{"compound": "LiCuZr4Sb6", "space_group": "I-42m, no. 121", "method": "SCAN", "remark": "doubtful", "ΔE_mix vs. P-4m2 CuZr2Sb3 and P-4m2 LiZr2Sb3 [meV atom⁻¹]": 3.853}